First-principles data

According to r2SCAN+rVV10, the (100) facet of LaRhPtAl2 (space group P4/nmm, No. 129) (d_slab = 8.7 Å) (remark: doubtful: it includes the strain energy of another functional's geometry) has a specific surface energy of 1.69 J m-2.

At the r2SCAN level, AgIn5Sb (space group I4mm, No. 107) shows a volume per atom of 25.1 Å³ per atom.

At the PBEsol level, an isolated sheet of NiO2 shows an IP of 8.05 eV.

At the BEEF-vdW level, HoOH (space group F-43m, No. 216) shows a net spin moment of 1.33 μB per atom.